Computed values

With r2SCAN+rVV10, we obtain for the cubic CaSe(100)/orthorhombic Sb2Se3(100) interface an interface separation energy of 0.261 J/m^2, a shortest nearest-neighbor distance across the interface of 3.13 angstrom and an interface dipole Δ of -0.127 eV.
With r2SCAN+rVV10, we obtain for the rhombohedral CdCl2(0001)/β-TeO3(10-11) interface an interface separation energy of 0.176 J/m^2, a shortest nearest-neighbor distance across the interface of 1.67 angstrom and an interface dipole Δ of -1.17 eV.
With r2SCAN+rVV10, we obtain for Pmn21 Ag3AsS4(110) on P21/m TiS3(001) an interface separation energy of 0.291 J/m^2, a shortest nearest-neighbor distance across the interface of 3.00 angstrom and an interface dipole Δ of 0.284 eV.
Calculations on Fm-3m NaBr(110) on Fddd Sc2Te3(001) with r2SCAN+rVV10 yield an interface separation energy of 0.787 J/m^2, a shortest nearest-neighbor distance across the interface of 2.83 angstrom and an interface dipole Δ of -1.34 eV.
Calculations on the β-Ta2N(10-10)/L10 MnPt(101) interface with r2SCAN+rVV10 yield an interface separation energy of 3.72 J/m^2, a shortest nearest-neighbor distance across the interface of 2.20 angstrom and a Φ(Ta2N) − Φ(MnPt) of -0.837 eV.
Calculations on the rhombohedral NaHoS2(10-14)/cubic AlP(110) interface with r2SCAN+rVV10 yield an interface separation energy of 0.850 J/m^2, a shortest nearest-neighbor distance across the interface of 2.42 angstrom and an interface dipole Δ of -1.95 eV.
Calculations on F-43m AlSb(110) on Cmcm Ta3N5(001) with r2SCAN+rVV10 yield an interface separation energy of 1.04 J/m^2, a shortest nearest-neighbor distance across the interface of 1.90 angstrom and an interface dipole Δ of 1.20 eV.
With r2SCAN+rVV10, we obtain for the rock-salt LiF(100)/tetragonal MgSiAs2(001) interface an interface separation energy of 0.233 J/m^2, a shortest nearest-neighbor distance across the interface of 1.99 angstrom and an interface dipole Δ of -1.35 eV.
Calculations on the fcc Pd(111)/tetragonal Co2B(101) interface, lattice match 2 with r2SCAN+rVV10 yield an interface separation energy of 4.49 J/m^2, a shortest nearest-neighbor distance across the interface of 2.10 angstrom and a Φ(Pd) − Φ(Co2B) of 0.753 eV.
Calculations on Fm-3m SrSe(100) on Pmn21 Te2SO7(010) with r2SCAN+rVV10 yield an interface separation energy of 0.232 J/m^2, a shortest nearest-neighbor distance across the interface of 2.58 angstrom and an interface dipole Δ of -0.0287 eV.
With r2SCAN+rVV10, we obtain for the ferroelectric orthorhombic HfO2(100)/chalcopyrite CuBS2(101) interface an interface separation energy of 0.852 J/m^2, a shortest nearest-neighbor distance across the interface of 1.91 angstrom and an interface dipole Δ of -0.0895 eV.
Calculations on the cubic TiC(100)/hexagonal BeO(10-10) interface with r2SCAN+rVV10 (remark: this method failed a lab check: work of separation) yield an interface separation energy of 0.695 J/m^2.
Calculations on the cubic RbBr(100)/Ruddlesden-Popper Ba2ZrS4(001) interface with r2SCAN+rVV10 yield an interface separation energy of 0.556 J/m^2, a shortest nearest-neighbor distance across the interface of 3.16 angstrom and an interface dipole Δ of -0.761 eV.
With r2SCAN+rVV10, we obtain for the ferroelectric orthorhombic HfO2(110)/cubic AlAs(110) interface an interface separation energy of 1.33 J/m^2, a shortest nearest-neighbor distance across the interface of 1.79 angstrom and an interface dipole Δ of -2.47 eV.
Calculations on Fm-3m LiF(100) on Pa-3 SrN2O6(100) with r2SCAN+rVV10 yield an interface separation energy of 0.283 J/m^2, a shortest nearest-neighbor distance across the interface of 2.06 angstrom and an interface dipole Δ of -1.03 eV.
With r2SCAN+rVV10, we obtain for Ru(0001) on Ti-ended Ti2SC(0001) a work of interfacial separation per unit area of 5.29 J/m^2, a work of adhesion Wad (at most 2γ_metal) of 5.29 J/m^2, a Young contact angle θY of 50.8 deg and an interface distance d_int of 2.28 angstrom.
With r2SCAN+rVV10, we obtain for the rutile RuO2(100)/fluorite ThO2(110) interface (remark: this method failed a lab check: work of separation) an interface separation energy of 1.02 J/m^2.
With r2SCAN+rVV10, we obtain for Fd-3m MgCu2(110) on Pnma SrGd2O4(001) (remark: this method failed a lab check: work of separation) an interface separation energy of 1.28 J/m^2.
Calculations on P63/mmc MnSb(10-10) on Fm-3m NaBr(100), fit 2 with r2SCAN+rVV10 (remark: this method failed a lab check: work of separation) yield an interface separation energy of 0.168 J/m^2.
Calculations on the bcc Ta(110)/orthorhombic Ir2Si(010) interface, lattice match 2 with r2SCAN+rVV10 yield an interface separation energy of 5.68 J/m^2, a shortest nearest-neighbor distance across the interface of 2.51 angstrom and a Φ(Ta) − Φ(Ir2Si) of -0.153 eV.
With r2SCAN+rVV10, we obtain for the monoclinic Pd7Se2(001)/rock-salt TbTe(100) interface an interface separation energy of 2.39 J/m^2, a shortest nearest-neighbor distance across the interface of 2.60 angstrom and a Φ(Pd7Se2) − Φ(TbTe) of 1.58 eV.
With r2SCAN+rVV10, we obtain for the zinc-blende ZnTe(110)/tetragonal AlInAs2(100) [zincblende (110)] interface an interface separation energy of 1.33 J/m^2, a shortest nearest-neighbor distance across the interface of 2.40 angstrom and an interface dipole Δ of -0.141 eV.
Calculations on Fm-3m Cu(110) on P63mc CdBr2(0001) [4H polytype], fit 2 with r2SCAN+rVV10 (remark: this method failed a lab check: work of separation) yield an interface separation energy of 0.463 J/m^2.
With r2SCAN+rVV10, we obtain for the cubic LaPt2(111)/fluorite CaF2(111) interface, lattice match 3 (remark: this method failed a lab check: work of separation) an interface separation energy of 0.605 J/m^2.